First-principles data

[HSE06+rVV10 on r2SCAN+rVV10 geometries] lone zinc atom on a free-standing one-layer GaS membrane with one missing S atom in the top face (remark: not checked against measurements; a trap on the path costs more to leave): through-layer migration barrier for an atom landing on the upper face, relative to its landing site = 1.56 eV, activation energy for passing through the sheet from below, starting from the landing site = 1.42 eV
[B2GP-PLYP-D3(BJ)//ωB97X-D3(BJ)] electron-induced dipolar dissociation of gaseous SiClBr into Br⁻ and SiCl⁺ (remark: not checked against measurements): 0 K thermochemical threshold energy = 7.74 eV
[r²SCAN] low-density amorphous InGaZnO4 (5.53 g/cm³), O atom (bonded to 1 In, 1 Ga and 1 Zn at 1.82 to 2.11 Å), quenched sample no. 8, free of defects (remark: such values missed their lab check; a learned potential made the glass): NQCC C_Q for ¹⁷O = 5.72 MHz, quadrupolar asymmetry = 0.42
[HSE] ordered Ge0.25Si0.75 (space group P-4m2, No. 115), Ir dopant on a Ge site (Ir_Ge), alloy with an ordered atomic arrangement (remark: this method missed its lab check on levels): zero-phonon line energy E_ZPL for capture of an electron by the defect with charge +1 = 0.48 eV, structural relaxation energy after a defect of charge +1 captures an electron = 0.13 eV, mean phonon energy Eph for capture of an electron by the +1 charge state = 32 meV, Huang–Rhys factor (lower bound) for electron capture in the +1 charge state = 4.1, classical activation energy for non-radiative electron capture by a centre of charge +1 = 0.23 eV, peak photon energy emitted if electron capture by the +1 charge state is radiative = 0.35 eV
[PBEsol on r2SCAN geometries] intrinsic stacking fault lying in the (111) plane of random substitutional fcc Cu0.917Pd0.083, solute atoms not allowed to segregate (remark: the same calculation in r2SCAN missed its lab check): specific fault energy = 60.8 mJ/m²
[rev-vdW-DF2//r2SCAN+rVV10] InF3(01-12), reaction In* + 3 F* + 3 CH4(g) → In vacancy + In(CH3)3(g) + 3 HF(g) at a top In atom (originally bonded to 6 F), 1.17 nm² cell (remark: r2SCAN+rVV10 missed its lab check on which materials etch): ΔE_overall per atom removed = 6.83 eV
[HSE] alpha-quartz SiO2 (space group P3_221, No. 154), Be dopant on a Si site (Be_Si), charge -1, spin 1/2, about C1 symmetry, nucleus: O with 1 Si at 1.61 Å and 1 Be at 1.65 Å, with the most spin: ¹⁷O isotropic hyperfine coupling constant = -43.2 MHz, electron–nuclear dipolar coupling constant T for ¹⁷O (A∥ = A_iso + 2T) = -79.3 MHz, ∫(ρ↑ − ρ↓) dV over the atom's Voronoi cell = 0.496 electrons, l = 0 projected spin population in the atom's PAW sphere = 0.009 electrons, p-projected spin magnetization within the atom's PAW sphere = 0.414 electrons
[r2SCAN-D4//ωB97X-D3(BJ)] product complex of the gas-phase reaction Hf(CH3)2Cp2 + SiH(NH2)3 → HfH(CH3)Cp2 + Si(CH3)(NH2)3, singlet; second reactant: a molecular model of a hydride on nitride; surface modeled: silicon nitride (remark: not checked against measurements): relative enthalpy ΔH at 298 K (isolated reactants taken as zero) = -54.0 kJ mol⁻¹
[r2SCAN with HSE06 band edges] sapphire (Al2O3), Cl interstitial defect (Cl_i) (remark: a lower state may be missing; a further charge may be stable): highest stable charge state = 3 e
[LDA] B3-type GaN with Dy at 25% cation-site occupancy, fully relaxed Ga36Dy12N48 supercell, one special quasi-random structure (remark: not checked against measurements): a = 4.634 Å
[PBE0-D3(BJ)/SMD//B3LYP-D4] aqueous Ge-Si scission with F⁻ as the etching species (Ge(SiH3)3-SiH3 cluster for SiGe), 3 extra explicit H2O, [etchant] = 1 M, direct route, no adduct (remark: this method missed its lab check; the change with temperature is unreliable; ωB97M-V's barriers for Ge and SiGe are far above those from measured etch rates): log10 of the Eyring rate constant per bond (s⁻¹) at 80 °C and 1 M etchant = -16.7
[ωB97X-D3(BJ)] gaseous SO2F, name: fluorodioxosulfur: r(S-O) (center to ligand) = 1.433 Å, d(S–F) = 1.584 Å, bond angle ∠(F–S–O) = 107 degrees, ∠O–S–O = 123 degrees